Simulation summary

Task: estimate the PBEsol result for the band of the C-N stretch of N bonded to C and Mo (mixed with the rock of CH3 bonded to C; skeletal bend at C bonded to three C and N; the lower in wavenumber of 2 such; one mode per cell) at the reacting site after the step O-H* + Mo(NtBu)2(NMe2)2 → O-Mo(NtBu)2(NMe2)* + HNMe2 on α-cristobalite SiO$_{2}$(101) with a single-silanol density of 4.9 nm⁻² (simulation cell of 1.6 nm²) (remark: not checked against measurements; the product may have lower forms; rough, from few k-points).
Answer: infrared intensity (per cell, summed over both in-plane directions) 250 km/mol